Simulation summary

Compound, Symmetry, Method, Remark, Result
Si4C3Ge, "P-4m2, no. 115", PET-OMat-S (machine-learned potential), -, "C44 89.85 GPa; Poisson's ratio (Hill) 0.274; HV (empirical estimate) 12.21 GPa; isotropic aggregate VP 8.442 km s⁻¹; speed of sound (shear waves, polycrystal) 4.708 km s⁻¹; θD from the mean sound velocity 671.2 K"
Hf4Se3S5, "P3m1, no. 156", PET-OMAD-S (machine-learned potential), doubtful: it includes the strain energy of another functional's geometry, formation energy from the elements -1.50 eV/atom